Computed values

B2 ScRu, external pressure of 12 GPa; TPSS (remark: without LO-TO splitting); top zone-centre optical mode: 251 cm-1
LuTaO4 (P-4m2); r²SCAN (remark: without LO-TO splitting); top zone-centre optical mode: 675 cm-1
δ-tungsten mononitride (#187); PBE (remark: without LO-TO splitting); top zone-centre optical mode: 458 cm-1
Fe7Ru (P-6m2); PET-OMat-S (machine-learned potential) (remark: without LO-TO splitting); top zone-centre optical mode: 282 cm-1